First-principles data

free-standing (-101) slab of monoclinic (P21/c) HfO2 with 5 cation layers, bare / PBEsol on r2SCAN+rVV10 geometries (remark: not checked against measurements) / surface energy per unit area (mean of both faces): 1.50 J m⁻² / ΔE_tot w.r.t. the bulk P21/c phase: 647.9 meV per cation / unsigned vacuum potential jump ΔV_vac between opposite faces: 0.00 eV
thermal ALD of WSi2 on Si-terminated tetragonal WSi2(112) from W(CO)6, then SiH2Cl2, doses: 10 Pa for 2 s then 100 Pa for 10 s, with 5 s purges / a mean-field microkinetic model on r2SCAN+rVV10//rev-vdW-DF2 (worse than guessing on published processes) (remark: this model missed its lab check; growth from the precursor alone may be false; the model has no sink for the precursor's carbon, so any that stays limits growth; unlimited, CVD-like growth from an endless supply of gas, off the film's composition, with solid C favoured) / net growth per cycle (GPC) of Si at 300 °C: 0.00 atoms/nm² / net growth per cycle (GPC) of W at 300 °C: 1.2 atoms/nm² / net growth per cycle (GPC) of Si at 400 °C: 0.072 atoms/nm² / net growth per cycle (GPC) of W at 400 °C: 17 atoms/nm²
SiHN(C(CH3)(NCH(CH3)2))(CH(CH3)2) adsorbed on Ni/Si-terminated NiSi(010) (axes b < a < c) / rev-vdW-DF2 / net QTAIM charge on the adsorbate: -0.90 e / work function change upon adsorption at one adsorbate per 1.73 nm²: -0.83 eV / maximum harmonic vibrational wavenumber of the adsorbate: 3031 cm-1
neutral Y atom interacting with a neutral Sn atom in vacuum, lowest electronic state found, head-on collision, by centre-of-mass energy / scalar-relativistic Hartree-Fock (remark: not checked against measurements) / closest-approach distance at 1000 eV: 0.697 Å / closest-approach distance at 3000 eV: 0.4906 Å
an isolated pair of neutral Cl and Br atoms, lowest electronic state found, relative to the separate atoms / scalar-relativistic Hartree-Fock (remark: not checked against measurements) / interaction energy at a separation of 0.2 Å: 11033.4 eV / interaction energy at a separation of 0.25 Å: 6762.4 eV / interaction energy at a separation of 0.3 Å: 4391.7 eV / interaction energy at a separation of 0.35 Å: 3014.1 eV / interaction energy at a separation of 0.4 Å: 2170.2 eV / interaction energy at a separation of 0.45 Å: 1605.3 eV
L12 Pt3Lu, r2SCAN structure / r²SCAN / product of bulk resistivity and electron mean free path, ρ₀λ, for constant mean free path: 10.4 ×10⁻¹⁶ Ω m²
Ba-substituted rutile TiO2 (8-f.u. supercell, 1 Ba_Ti, 1 oxygen vacancy), lowest arrangement found, stress-free, space group Cm, the ideal rutile cell's axes a ≤ b, single domain at 0 K and fixed strain / LDA (remark: the same calculation in r2SCAN+rVV10 missed its lab check; the rutile cell is partly reconstructed; undoped rutile TiO2 comes out much too soft) / large-signal ε_r (E ∥ c, ±1 MV/cm): 26.0 / field-induced polarisation along c at 1 MV/cm, stiffer sense: 2.21 μC cm⁻² / stored energy density at 1 MV/cm along c (stiffer field polarity): 1.10 J/cm³ / ΔP_c at 1 MV/cm (E ∥ c, softer sense): 2.22 μC cm⁻² / energy stored per unit volume at 1 MV/cm with the field along c in the more easily polarised sense: 1.11 J/cm³
polar orthorhombic (Pca21) HfO2 with Ce on 6.25% of the cation sites, (001) film at -3% biaxial strain, one quasi-random Hf30Ce2O64 cell, uniform polarization reversal with oxygen crossing the cation planes, through Pbcm / PBEsol (remark: not checked against measurements) / energy barrier for polarization reversal: 119.0 meV per formula unit / E_reversed − E_initial (dopants fixed in place): -0.2 meV per formula unit / spontaneous polarization P_s (half the switched charge along c): 68.4 μC cm⁻²